1. trigonal Ca3 Ga3 Ge1 Pd2 in P31m, No. 157, neutral vacancy on the Ga sublattice (V_Ga), 27-atom supercell: PBEsol density of states within about 0.4 eV of the Fermi energy 0.415 states/eV per atom
2. (11-20) trigonal N1 O2 Ti6 surface in P-31m, No. 162, 10.2 Å thick film: HSE06 (remark: doubtful: it includes the strain energy of another functional's geometry) surface formation energy 2.77 J m⁻²
3. orthorhombic Ag1 Pt3 Sb4 Sr2 in C222, No. 21, substitutional Ba impurity at the Sr site (Ba_Sr), substituted fraction x = 1/6: PBEsol substitutional energy -0.25 eV
4. (11-20) hexagonal C2 Nb1 Sc1 surface in P6_3/mmc, No. 194, 8.0 Å thick film: vdW-DF3-opt2 (remark: doubtful: it includes the strain energy of another functional's geometry) surface formation energy 3.02 J m⁻²
5. monoclinic Ag3 S2 Sb1 Se2 in C2, No. 5: r2SCAN lattice parameter a 13.07 Å, b-axis length 5.900 Å, lattice parameter c 5.977 Å
6. orthorhombic In1 Zn1 Zr2 in Pmmm, No. 47: vdW-DF2 (remark: doubtful: it includes the strain energy of another functional's geometry) ΔH_f -0.12 eV per atom
7. La2Cu2Ga in P4/mbm, (101) surface, 5.2 Å film: WC workfunction 1.77 eV
8. Br2 Lu1 S2 Sc1, two-dimensional crystal: r2SCAN (remark: doubtful) ionisation energy 7.07 eV
9. tetragonal Al8 Cu1 Pt2 Ru1 in P422, No. 89, substitutional Ga impurity at the Pt site (Ga_Pt) (next to 8 Al and 2 Cu), substituted fraction x = 1/8: PBEsol (remark: doubtful: the cells may differ in a second way, such as a distortion that only some of them made, so their differences needn't come from the stated change) density of states within about 0.4 eV of the Fermi energy 0.442 states/eV per atom
10. ErTiSi in P4/nmm, (100) surface, 4.0 Å film: r2SCAN (remark: doubtful) workfunction 3.16 eV
11. HgBr2 in P-3m1, sheet, 3 layers: HSE06+D3 electron affinity (EA) 4.88 eV
12. Ca2RhAl in R3m, (11-20) surface, 6.3 Å film: PBEsol (remark: doubtful) density of states within about 0.2 eV of the Fermi energy 0.802 states/eV per atom
13. tetragonal Ge3 Pb1 in I-42d, No. 122: revTPSS (remark: doubtful: it includes the strain energy of another functional's geometry) ΔH_f 0.19 eV per atom
14. orthorhombic Ag2 Al5 Sr1 in Immm, No. 71, substitutional Au impurity at the Ag site (Au_Ag), substituted fraction x = 1/8: r2SCAN+SOC substitutional energy -1.25 eV
15. (10-11) rhombohedral Co1 Ir1 surface in R-3m, No. 166, 9.1 Å thick film: PBEsol (remark: doubtful: this method may have relaxed the cell to another structure than the given one) workfunction 5.20 eV
16. Rh3NiGa2 in P4/mmm: PBEsol lattice parameter a 2.985 Å, lattice parameter c 8.753 Å
17. monoclinic Al5 As6 In1 in C2, No. 5, neutral interstitial As (As_i), 48-atom supercell: r2SCAN+D3(BJ) (remark: doubtful) calculated widest DOS gap near the Fermi level E_F 0.761 eV
18. rhombohedral Ni1 Pd2 Sn4 in R-3m, No. 166: LDA density of states within about 0.2 eV of the Fermi energy 0.396 states/eV per atom
19. (101) tetragonal Cu1 Ge2 Hf1 surface in P4/nmm, No. 129, 6.9 Å thick film: PBEsol density of states within about 0.2 eV of the Fermi energy 0.679 states/eV per atom
20. MgLaRhSi2 in I-4m2, Bi substituting for Si, 1 in 10: HSE06 substitutional energy 0.50 eV
21. (10-11) trigonal Ba1 Ca2 P2 surface in P-3m1, No. 164, 14.5 Å thick film: HISS electron affinity (EA) 1.36 eV
22. Pt5Pd4 in Immm: r2SCAN cell volume per atom 15.1 Å³ per atom
23. TaIr2Cu in P4/mmm, neutral Ta-on-Cu antisite, 32-atom cell, from the pure elements: HSE06 (remark: doubtful: it includes the strain energy of another functional's geometry) formation energy -0.21 eV
24. monoclinic As2 Ba2 Ca1 Cd2 Mg1 P2 in Cm, No. 8: r2SCAN Ca–neighbour distance averaged over the 9 closest atoms 3.145 Å, Mg–neighbour distance averaged over the 9 closest atoms 3.101 Å